{"compound": "Cd3Hg3S4Se2", "space_group": "#156", "method": "PET-OMAD-S (machine-learned potential)", "formation energy [eV per atom]": -0.39}
{"compound": "Ta4GeC3", "space_group": "#215", "method": "revTPSS", "remark": "doubtful: it includes the strain energy of another functional's geometry", "formation energy [eV per atom]": 0.16}
{"compound": "AlTi2VO8", "space_group": "I-4", "method": "r²SCAN", "remark": "doubtful: it includes the strain energy of another functional's geometry", "formation energy [eV per atom]": -2.97}
{"compound": "In4SbBi3", "space_group": "Pmma", "system": "Pmma order with 25% unlike pairs", "method": "PBE+D3", "remark": "doubtful: it includes the strain energy of another functional's geometry", "formation energy [eV per atom]": -0.01}